DFT results

When GePb4C (space group Cm) is calculated with mBEEF, the ΔEf is 0.54 eV atom⁻¹.
When CuZnSr2As2 (space group P-6m2) is calculated with HSE06 hybrid DFT (remark: without LO-TO splitting), the highest optical phonon frequency at Γ is 239 1/cm.
We ran r2SCAN meta-GGA on Sn2Au4Se3STe2 (space group P1) and found that its ΔEf is -0.15 eV atom⁻¹.
When Cd3SSeTe (space group Cm) is calculated with Stillinger-Weber (force field), the lowest ω_opt(Γ) (< 0 if imaginary) is 77.50 1/cm.
We ran DFT (PBEsol) on Ga3In2P3As2 (space group R3m) ((11-20) plane strained biaxially by +1%) (remark: without LO-TO splitting) and found that its highest optical phonon frequency at Γ is 353 1/cm.
When B3 CaO is calculated with DFT (PBEsol), the ΔEf is -2.82 eV atom⁻¹. Measurements on CaO (rock salt, Fm-3m) find a formation enthalpy of -151.7 kcal/mol.
We ran PET-OMat-S (machine-learned potential) on Ga2Al3As4Sb (space group R3m) and found that its bulk modulus B0 is 59 GPa.
We ran HSE06 hybrid DFT on Al5AsSb4 (space group R3m) (+1.5% shear strain between [0001] and [11-20]) (remark: without LO-TO splitting) and found that its highest optical phonon frequency at Γ is 363 1/cm.
When HgMg2Ge (space group Fm-3m) is calculated with DFT (PBEsol), the bulk modulus B0 is 61 GPa.
When CaInGe (space group P3m1) is calculated with HSE06 hybrid DFT, the theoretical E_gap is 0.00 eV.
When Ga2HgSc3 (space group P4/mmm) is calculated with r2SCAN+D3(BJ), the ΔEf is -0.64 eV atom⁻¹.
When Ta4AlC2As (space group P-6m2) is calculated with MACE-MPA-0 (machine-learned potential), the ΔEf is -0.57 eV atom⁻¹.